Compound & Symmetry & Case & Functional & Remark & Result \\
\hline
Ir atom dissolved interstitially in amorphous Nb$_2$O$_5$ & - & charge -1 e, most stable site in each amorphous cell, cell-averaged & r²SCAN & this method missed its lab check; a learned potential made the glass & distance from Ir to its nearest atom 2.02 Å \\
SiI$_2$N(CH$_3$)$_2$* fragmentation step giving N(CH$_3$)$_2$* + SiI$_2$* on a Ti$_5$Si$_3$(0001) slab with an Si/Ti mixed termination & - & - & rev-vdW-DF2 & this method missed its lab check; the program warned about an electronic state & activation barrier from the adsorbed reactant 1.24 eV \\
alpha-quartz SiO2 & P3221 & F on O's site next to a vacancy of O, net spin 0 μB at charge +3 and 1 μB at charge +2, in a metastable form at charge +2 & HSE06 & one charge is never the lowest (negative U); the pair isn't bound at some charges; an unsure charge correction; from an extrapolated curve; such values missed their lab check & relaxation energy (charge +2, from the geometry of charge +3) 3.79 eV \\
gaseous SbS2 & - & name: antimony disulfide & binary-encounter-Bethe (BEB) theory on Hartree-Fock orbitals with an ωB97M-V threshold & not checked against measurements; its ionization threshold is unsure & electron-impact ionization rate coefficient (Maxwellian electrons, kT = 2 eV) 6.6e-16 m³/s \\
amorphous HfO2 with 6.7 OH per nm² & - & C atom (in C6H17HfN2O; bonded to 2 H, N and C; 2.5 Å above the adsorbate-free surface's top heavy atom) of the adsorbed product of the step O-Hf(NEtMe)3* + H2O → O-Hf(NEtMe)2(OH)* + HNEtMe (earlier: Hf(NEtMe)4 binds at O-H and loses NEtMe as HNEtMe), coverage 0.84 per nm² & HSE06 ΔSCF on r2SCAN+rVV10 geometries & not checked against measurements; one small patch, and a learned potential made the glass; the product may have lower forms & core-level C 1s binding-energy shift (relative to C bonded to 2 H, N and C in gaseous Hf(NEtMe)4) -1.08 eV \\
a shorted capacitor of polar (Pca21) Hf0.5Zr0.5O2 (001) between W(110) electrodes & - & 8 cation planes thick, ordered alloy, bcc W strained to fit the film, abrupt single-domain model, polarization counted from cubic fluorite, with 1 O added for each outermost cation at its top interface, polarized toward the top interface & TASK on r2SCAN+rVV10 geometries & not checked against measurements & out-of-plane electric field in the film (negative if it opposes the polarization) -0.2 MV/cm \\
hexagonal ZrB$_2$ & P6/mmm, hexagonal & Si diffusion by exchange with a vacancy, on the Zr sublattice, in a pair with one Zr vacancy & r²SCAN & - & Bader charge of Si (in the lowest state) 1.28 e; magnetic moment of Si (in the lowest state) 0 μB; relaxation volume (in the lowest state) -4.1 Å³; shortest Si-B distance (in the lowest state) 2.03 Å \\
reaction Mo(N(CH3)2)4(NH2)* + H* → Mo(N(CH3)2)3(NH2)* + HN(CH3)2* on Mo/N-terminated β-Mo2N(001) & - & - & optB88-vdW//rev-vdW-DF2 & this method puts whole depositions too far uphill & reaction energy (each species adsorbed separately) -1.02 eV \\
inward Cl diffusion step at the RhAl(110) surface terminated by Al and Rh & - & 1.3 Cl/nm², surface → subsurface (2.15–4.3 Å), most stable sites & r2SCAN+rVV10 on rescaled rev-vdW-DF2 geometries & not checked against measurements; the saddle leads to a state with a displaced host atom & overall barrier (without zero-point energy) 9.00 eV \\
AlH2(EtCp) adsorbed on Al-terminated NiAl(100) & - & - & rev-vdW-DF2 & this method missed its lab check on binding energies; an adsorbate's ring lies on the surface, and has nearly left its metal & harmonic free energy of adsorption at 10 Pa (200 °C) -1.93 eV; harmonic free energy of adsorption at 10 Pa (300 °C) -1.59 eV; harmonic free energy of adsorption at 10 Pa (400 °C) -1.25 eV \\
AlH(CH3) adsorbed on Al/Co-terminated CoAl(110) precovered with 3.3 PF3 per nm² & - & 0.91 nm² cell & rev-vdW-DF2 & a bond is so stretched that an adsorbate may be little more than its pieces & shortest bond from adsorbate Al to surface Co 2.35 Å; shortest bond from adsorbate Al to surface Al 2.82 Å; shortest bond from adsorbate H to surface Co 1.53 Å; Al-C bond length within the adsorbate 1.95 Å; C-H bond length within the adsorbate 1.10 Å \\
diamond cubic Si & Fd-3m & S on Si's site next to S on Si's site, in its lowest form at each charge & DD-r2SCAN & - & relaxation volume (charge +2, Fermi level at the valence band top) 1.1 Å³; relaxation volume (charge +2, Fermi level at the conduction band bottom) -4.3 Å³; slope of the formation energy with tensile biaxial strain in the (001) plane (charge +2, Fermi level at the valence band top) -9 meV/%; slope of the formation energy with tensile strain under uniaxial stress along [110] (charge +2, Fermi level at the valence band top, minimum over orientations) -73 meV/%; slope of the formation energy with tensile strain under uniaxial stress along [110] (charge +2, Fermi level at the valence band top, maximum over orientations) 65 meV/% \\
Ru(0001) (clean) & - & band of the rock of CH3 bonded to C (mixed with the skeletal bend at CH bonded to two C and O; the 4th highest in wavenumber of 4 such; one mode per cell) at the reacting site after the step AlMe2(OiPr) → AlMe(OiPr)* + Me*, in-plane cell area of 1.0 nm² & PBEsol & not checked against measurements; the product may have lower forms & infrared intensity (per cell, field normal to the surface) 0.2 km/mol \\
alpha-Al$_2$O$_3$ & R$\bar{3}$c, rhombohedral & defect pair of a C atom occupying an Al lattice site and a Zn atom occupying an Al lattice site (CAl–ZnAl), charge +2, spin 1, about C1 symmetry, nucleus: O with 4 Al at 1.88 to 2.05 Å, 4.48 Å from the atom with the most spin & HSE06 & - & principal ¹⁷O hyperfine value (smallest in size) 1.72 MHz; principal ¹⁷O hyperfine value (middle in size) 1.91 MHz; principal ¹⁷O hyperfine value (largest in size) -44.1 MHz; core-polarization part of the isotropic ¹⁷O hyperfine coupling 12.8 MHz \\
unmodified aluminum (111) & - & ordered monolayer of the phosphonic acid C11H26NO3P (R-PO(OH)2 → RPO3H* + ½ H2, R = 11-aminoundecyl), coverage 3.63 molecules nm⁻², 1 per surface cell & BEEF-vdW on rev-vdW-DF2 geometries & not checked against measurements; a thicker slab binds a little more weakly & reaction energy per molecule (from the uncoated surface and the gas, negative if favourable) -2.97 eV \\
HfZrO4 & Pc & C on O's site next to Mg on Hf's site, an ordered alloy, in its lowest form at each charge & DD-r2SCAN & not checked against measurements & relaxation volume (charge -2, Fermi level at the valence band top) 7.1 Å³; relaxation volume (charge -2, Fermi level at the conduction band bottom) 2.8 Å³; slope of the formation energy with tensile biaxial strain in the (001) plane (charge -2, Fermi level at the valence band top) -54 meV/%; slope of the formation energy with tensile strain under uniaxial stress along [100] (charge -2, Fermi level at the valence band top) 124 meV/% \\
gaseous SeCl(NHMe) & - & name: chloro(methylamido)selenium & binary-encounter-Bethe (BEB) theory on G0W0 levels//ωB97X-D3(BJ) & this method missed its lab check & peak total electron-impact ionization cross section 13.4 Å² \\
O segregant at the coincidence interface between Cu(111) and β-Si$_3$N$_4$(0001) & - & solute coverage 1 atom per 0.50 nm², 9:1 coincidence cell, 0° rotation, Si$_3$N$_4$ strained -0.3% and -0.3% & r²SCAN & not checked against measurements; an idealized interface, with no sites tried inside the Si3N4; the fracture surfaces are metastable; the conductor would break within itself first; includes a transfer of charge that parted faces wouldn't have & free-surface segregation energy from an interstitial site in bulk Cu (negative if bound) (solute on the Si3N4 fracture surface) -1.22 eV \\
OH-covered wurtzite ZnO(0001) with 5.6 bridging OH groups per nm² & - & reaction O-Sn(iPr)(NMe2)2* + H2O → O-Sn(iPr)(NMe2)(OH)* + HNMe2 (co-reactant's ligand exchange; following O-H* + Sn(iPr)(NMe2)3 → O-Sn(iPr)(NMe2)2* + HNMe2; the grafted Sn is bonded to one O and one OH of the surface), A = 1.08 nm² per surface cell & HSE06-D3(BJ)//r2SCAN+rVV10 & not checked against measurements; the polar slab has an unscreened field & adsorption energy before reaction (negative if bound) -1.17 eV; reaction energy (from the separated reactants to the separated products) -0.01 eV; reaction energy (from the separated reactants to the separated products, at the best site found) -0.94 eV; reaction energy (from the separated reactants to the adsorbed products, before desorption) -0.90 eV; desorption energy of the gaseous product 0.88 eV \\
gaseous Al(vinyl)2 & - & name: divinylaluminium & G0W0@ωB97X-D3(BJ)//ωB97X-D3(BJ) & not checked against measurements & binding energy of occupied level 1 (counted from the highest, with levels of like energy grouped) 7.6 eV; binding energy of occupied level 2 (counted from the highest, with levels of like energy grouped) 10.1 eV; binding energy of occupied level 3 (counted from the highest, with levels of like energy grouped) 10.2 eV; binding energy of occupied level 4 (counted from the highest, with levels of like energy grouped) 10.4 eV; binding energy of occupied level 5 (counted from the highest, with levels of like energy grouped) 10.5 eV; binding energy of occupied level 6 (counted from the highest, with levels of like energy grouped) 12.0 eV \\
ZB GaAs & - & C interstitial (C$_\text{i}$), neutral defect with 2 unpaired electrons & PBEsol (partly with r2SCAN force constants) + T-matrix and Boltzmann transport & the same calculation in r2SCAN missed its lab check; leaves out scattering by the defect's spin or reorientation; from a small supercell, whose images affect the defect strongly & threshold defect concentration (lowering the lattice thermal conductivity at 300 K by 10%) 8.3e+18 cm⁻³; threshold defect concentration (lowering the lattice thermal conductivity at 300 K by 50%) 1.7e+20 cm⁻³ \\
regular C-C bond with an added F atom near the SiO$_2$/polar-face 4H-SiC interface (model 4) & - & 4H-SiC(0001) Si-face/SiO$_2$, interface no. 1, 1.1 Å on the semiconductor side & r²SCAN & one site in one model; the passivant doesn't stay bonded at the defect; the defect moves or rebonds away from this site; its depth differs with its charge; the same calculation in HSE06 missed its lab check & transition level above valence band of 4H-SiC (+1/-1) 0.85 eV \\
ZrO$_2$ (polar orthorhombic Pca2₁) doped with Ba on 6.25% of the cation sublattice and charge-balanced by vacancies on 3.12% of O sites & - & lattice-matched to the polar phase's (001) plane under +2% biaxial strain, own minimum-energy orientation, cation disorder from a single Zr$_{30}$Ba$_2$O$_{62}$ SQS & r2SCAN+rVV10 & - & mean Bader charge of Ba 1.54 e; mean Bader charge of Zr 2.68 e; mean Bader charge of O -1.34 e \\
short-circuited TiN(111)/Al$_{0.67}$Sc$_{0.33}$N(0001)/TiN(111) capacitor with a wurtzite film and Ti-terminated electrodes & - & 8 cation planes thick, ordered alloy with zigzag chains of the rarer cation, rock-salt TiN strained to fit the film, abrupt single-domain model, polarized from bottom to top, with one added H atom in the layer of cation plane 3 from the bottom, one per 55 Å², neutral cell, planes counted from the interface that the polarization points away from & r2SCAN+rVV10 & not checked against measurements; the electrode is strained by up to 5.6% & mean cation Bader charge in cation plane 7 2.22 e; mean cation Bader charge in cation plane 8 1.72 e \\
amorphous Ga-Zn-O with Ga:Zn = 1:1 & - & O atom (bonded to 1 Ga and 3 Zn at 1.90 to 2.05 Å), quenched, defect-free, sample ID 5 & LAK on r2SCAN geometries & such values missed their lab check; a learned potential made the glass & quadrupole coupling C_Q of ¹⁷O 1.21 MHz \\
K_Au at the Σ7 (321)[$\bar{1}$11] STGB in fcc Au & - & GB coverage of one K atom per 0.32 nm², uniaxial strain along the GB normal at 0 K with no lateral strain, 44-site bicrystal supercell, shortest dimension 5.1 Å, 12 Å between GBs, zero strain at the solute-free bicrystal length, positive in tension & r²SCAN & a rearranged structure's, as it has already given way in part & normal stress (at 18% strain) 5.1 GPa; normal stress (at 21% strain) 6.7 GPa; normal stress (at 21.75% strain) 7.1 GPa \\
trigonal Ta$_2$N & P$\bar{3}$1m, trigonal & Br interstitial (Br$_\text{i}$), most stable site, Br next to 6 Ta and 3 N, host Ta/N displaced off the lattice sites, Br taken from Br2 gas & RPBE on rescaled r2SCAN geometries & not checked against measurements; the lowest interstitial has a host atom off its site, which may take a high barrier to reach; in the undisturbed crystal it would dissolve less, bind to vacancies more strongly and perhaps move faster; the small cell strains the interstitial, raising its energy & solution energy (without zero-point energy) 7.86 eV; solution energy (with zero-point energy from r2SCAN) 7.89 eV \\
wet-etch step in which HCl in water breaks the Ga-P bond of the GaP cluster model GaCl$_2$(H$_2$O)-PH$_2$ & - & pathway with the new ligand coordinating to the metal first, 3 additional explicit waters, preformed etchant complex at 1 mol/L & PBE0-D3(BJ)/SMD//B3LYP-D4 & this method missed its lab check; includes the metal's uptake of water; the metal may hold too few waters & Gibbs energy of the first intermediate relative to the separated reactants (with the bond whole and no new group other than water on the metal, 25 °C) 1.6 kJ/mol \\
amorphous oxide with a metal composition of In:Ga:Zn = 5:1:3 & - & O atom (bonded to 3 In and 1 Zn; 2.49 Å from the defect) at an O vacancy holding one H (charge -1; as H on metal; the missing O was bonded to 4 In; nearest metals In at 1.7 Å, In at 1.8 Å, In at 2.2 Å, In at 2.4 Å and Zn at 3.2 Å) & HSE06 on r2SCAN geometries & such values missed their lab check; a learned potential made the glass; it may ionize in a larger cell; metals trap two of the electrons, and in HSE06 such forms are almost never as stable as charge +1 & quadrupole coupling C_Q of ¹⁷O 2.05 MHz \\
amorphous oxide with a metal composition of In:Ga:Zn = 2:3:1 & - & O atom (bonded to 3 Ga; 3.05 Å from the defect) at an O vacancy holding two H (charge +2; as one H on metal and a hydroxyl; the missing O was bonded to 1 In, 2 Ga and 1 Zn; nearest metals Ga at 1.8 Å, Ga at 2.3 Å, In at 2.4 Å, Zn at 2.8 Å and Ga at 3.4 Å) & LAK on r2SCAN geometries & such values missed their lab check; a learned potential made the glass & quadrupole coupling C_Q of ¹⁷O 5.53 MHz \\
gaseous Al(NCO)3 & - & name: tris(isocyanato)aluminium & binary-encounter-Bethe (BEB) theory on Hartree-Fock orbitals with an ωB97M-V threshold & this method missed its lab check & peak total electron-impact ionization cross section 13.7 Å² \\
the gas-phase ligand exchange MoCl4 + Al(C2H5)3 → Mo(C2H5)Cl3 + Al(C2H5)2Cl & - & - & ωB97X-D3(BJ) (ωB97X-V for some structures) & - & transition-state entropy at 298 K and 1 bar (relative to the separated reactants, triplet path, step 2 of 2) -202.8 J/(mol K); zero-point contribution to the transition-state enthalpy (relative to the separated reactants, triplet path, step 2 of 2) 6.7 kJ/mol \\